Compound & Symmetry & System & Method & Density of electronic states g(E) within roughly 0.2 eV on either side of the Fermi level [states/eV per atom] & Fermi-surface average of v$_{F}$ [10⁵ m/s] & Largest on-site spin moment [μB] \\
\hline
Fe$_{2}$RhTa & I4/mmm, no. 139 & on the lattice of CrFe2Rh & DFT (LDA) & 1.177 & 3.112 & 0.001 \\